{"formula": "3C-SiC", "sg": "No. 216", "case": "Cu interstitial, charge +1, no free-carrier scattering", "xc": "HSE06 (partly with r2SCAN force constants) + T-matrix and Boltzmann transport", "remark": "the same calculation in r2SCAN missed its lab check on dopants that give free carriers; the defect's scattering is probably a little low; may not be converged in the phonon mesh; rough, as it's largely extrapolated to long waves", "lattice thermal conductivity at 300 K (1e21 defects/cm³) [W/(m K)]": 83.7}
{"formula": "ZnInGaO4", "sg": "R3m", "case": "Sb on Zn's site, ordered model, charge +1, no free-carrier scattering, 1e20 defects/cm³, averaged over directions", "xc": "HSE06 (partly with r2SCAN force constants) + T-matrix and Boltzmann transport", "remark": "the same calculation in r2SCAN missed its lab check on dopants that give free carriers; the real, disordered material conducts heat much less well", "lattice thermal conductivity at 300 K (with only the defect's mass change) [W/(m K)]": 22.7}
{"formula": "wurtzite AlN", "case": "In at the Al position, neutral, averaged over directions", "xc": "PBEsol (partly with r2SCAN force constants) + T-matrix and Boltzmann transport", "remark": "the same calculation in r2SCAN missed its lab check", "lattice thermal conductivity at 300 K (1e17 defects/cm³) [W/(m K)]": 311, "lattice thermal conductivity at 300 K (1e18 defects/cm³) [W/(m K)]": 297, "lattice thermal conductivity at 300 K (1e19 defects/cm³) [W/(m K)]": 241, "lattice thermal conductivity at 300 K (1e20 defects/cm³) [W/(m K)]": 128, "lattice thermal conductivity at 300 K (1e21 defects/cm³) [W/(m K)]": 39.0}